Computed values

compound & symmetry & theory & imaginary dielectric function ε2 (interband only) at 0.5 eV & imaginary dielectric function ε2 (interband only) at 0.75 eV & imaginary dielectric function ε2 (interband only) at 1 eV & imaginary dielectric function ε2 (interband only) at 1.25 eV & imaginary dielectric function ε2 (interband only) at 1.5 eV & imaginary dielectric function ε2 (interband only) at 2 eV \\
\hline
InMgSn2 & #123 & DFT (r2SCAN) & 67 & 55 & 56 & 44 & 39 & 27 \\